Crystal, Symmetry, System, Theory, Remark, Largest atomic spin magnetic moment [μB]
AlCuF6, "P-3, trigonal", "(0001) biaxial strain, ε = -2.4%", B1WC, doubtful, 1.152
CaF6Mn, "P312, trigonal", -, WC, -, 2.671